- ordered Hf0.25Zr0.5Ti0.25O2 [I-42m], +2% biaxial strain in the (001) plane, other dimensions held: GGA-PBEsol energy relative to the unstrained cell 14.80 meV/atom, mean in-plane stress, positive in tension 10.48 GPa